First-principles data

- tetragonal SiPdGe [P4/nmm, no. 129]: PET-OMAD-S (machine-learned potential) (remark: without LO-TO splitting) ω_max(Γ) 393 cm⁻¹
- trigonal GaBP2 [P3m1, no. 156], biaxially strained by +2% in the (0001) plane: DFT (LDA) (remark: without LO-TO splitting) ω_max(Γ) 715 cm⁻¹
- orthorhombic BaSrSnTiO6 [Pmmm, no. 47]: rigid-ion Morse (force field) (remark: without LO-TO splitting) ω_max(Γ) 751 cm⁻¹
- hexagonal scandium gallium aluminum oxide (Sc2GaAlO6) [P-6m2, no. 187]: SevenNet-l3i5 (machine-learned potential) (remark: without LO-TO splitting) ω_max(Γ) 686 cm⁻¹